At the DFT (LDA) level, CaSnO3 perovskite (space group Pnma, zero stress, pseudocubic axes with a ≤ b ≤ c) (remark: the same calculation in r2SCAN+rVV10 missed its lab check) shows a soft-mode frequency along a of 107 cm-1, a soft-mode frequency along b of 194 cm-1, a soft-mode frequency along c of 194 cm-1, a soft-mode share of the ionic permittivity along a of 0.41, a soft-mode share of the ionic permittivity along b of 0.20 and a soft-mode share of the ionic permittivity along c of 0.20.
According to r2SCAN+rVV10//rev-vdW-DF2, the reaction CpH* → (Cp)* + H* on Rh(211) (remark: not checked against measurements; the slab's lower magnetic state isn't used) has a reaction energy (each species adsorbed separately) of -0.38 eV.
According to optB86b-vdW on r2SCAN geometries, Al_N in TaN [P-6m2] (remark: not checked against measurements; may not be converged with the cell's size) has a solution energy (against bulk Al and N2) of 9.53 eV.
According to ωB97M-V/SMD//B3LYP-D4, the third transition state in the aqueous cleavage of the B-O bond of B(OH)2-OSi(OH)3 (a cluster model of borosilicate glass) by H2O2 (keeping its O-O bond) (3 further explicit waters, etchant at 1 mol/L, associative path; at this point: B-O breaks) has a B-O Wiberg bond order (bond to the leaving group) of 0.34, an intrinsic atomic orbital charge on the central B of 0.92 e and an intrinsic atomic orbital charge on the leaving O of -0.82 e.